Calculated properties

1. HfZrGeC (P-6m2): r2SCAN meta-GGA shortest Hf–C distance 2.27 Å, shortest Zr–C distance 2.32 Å, shortest Hf–Ge distance 2.85 Å, shortest Zr–Ge distance 2.89 Å
2. Tb2RuGe2 (C2/m): r2SCAN meta-GGA spectral reflectance R(λ) at 450 nm 45 %, spectral reflectance R(λ) at 550 nm 43 %, spectral reflectance R(λ) at 633 nm 46 %, spectral reflectance R(λ) at 650 nm 45 %
3. orthorhombic NbTe<sub>3</sub> (Cmcm, No. 63): r2SCAN+rVV10 CIE 1976 lightness 75, color coordinate a* -3, yellowness (b*) 0.00, C* 3
4. orthorhombic C<sub>7</sub>H<sub>6</sub>N<sub>2</sub>O<sub>2</sub>S (Pna2<sub>1</sub>, No. 33): r2SCAN+rVV10 E<sub>hull</sub> 387 meV/atom, cohesive energy E<sub>c</sub> 4.86 eV per atom, density 1.54 g cm⁻³
5. monoclinic Ca<sub>2</sub>ZnRuO<sub>6</sub> (C2/m, No. 12): r2SCAN meta-GGA Ru local moment 1.10 Bohr magnetons
6. 1T-PtS2 (P-3m1): r2SCAN+rVV10 bulk modulus B<sub>0</sub> 50 GPa
7. C₁₉H₁₆ClRh (#5): r2SCAN+rVV10 shifted to the HSE06 gap RI (long-wavelength limit) 1.90, high-frequency dielectric constant ε<sub>∞</sub> 3.62, real refractive index (589 nm) 1.99, birefringence in the long-wavelength limit 0.169, birefringence Δn at 589 nm 0.213, Abbe no. 11
8. monoclinic CsWOBr<sub>4</sub> (C2, No. 5): r2SCAN+U+rVV10 principal EFG component V<sub>zz</sub> at the Cs site -7.84 ×10²¹ V/m², asymmetry parameter η of the Cs EFG tensor 0.73, Cs NQCC (absolute value) 0.650 MHz, frequency of the uppermost Cs NQR line 0.131 MHz, principal EFG component V<sub>zz</sub> at the W site 7.24 ×10²¹ V/m², asymmetry parameter η of the W EFG tensor 0.32
9. tetragonal TaFe<sub>2</sub>Rh (P4/mmm, No. 123): r2SCAN meta-GGA saturation magnetization 0.82 T, spin polarization P at the Fermi energy -92 %
10. cubic Gd<sub>3</sub>Au<sub>3</sub>Bi<sub>4</sub> (I-43d, No. 220): r2SCAN+rVV10 density-of-states mass of conduction electrons 0.41 m_e, conduction-band effective DOS at room temperature 6.7e+18 per cm³, energy separation to the next conduction band of the same spin 0.05 eV, hole effective mass m<sub>p</sub>* 1.2 m_e, density of states effective mass of holes 3.6 m_e, valence band effective density of states N<sub>v</sub> at room temperature 1.7e+20 per cm³
11. SrAg2InGa (Imm2): r2SCAN meta-GGA spectral reflectance R(λ) at 450 nm 62 %, spectral reflectance R(λ) at 550 nm 66 %, spectral reflectance R(λ) at 633 nm 61 %, spectral reflectance R(λ) at 650 nm 62 %
12. orthorhombic SrCrU<sub>2</sub>N<sub>5</sub> (Immm, No. 71): r2SCAN meta-GGA maximum spin moment within an atomic sphere 1.87 Bohr magnetons